With HSE06, we obtain for an O–S defect pair (ON–SN) in 2H-aluminum nitride (charge +1, spin 1/2, about C1 symmetry, nucleus: N with 4 Al at 1.86 to 1.89 Å, 3.29 Å from the atom with the most spin) (remark: this charge is never the stable one) an a_iso(¹⁴N) of 29.5 MHz, a ¹⁴N dipolar HFCC A_dip (A∥ = A_iso + 2A_dip) of 2.68 MHz, a ¹⁴N NQCC of -0.21 MHz, a ηQ of 0.57, a spin density integrated over the atom's Voronoi cell of 0.065 electrons and a s-orbital spin population in the atom's PAW sphere of 0.010 electrons.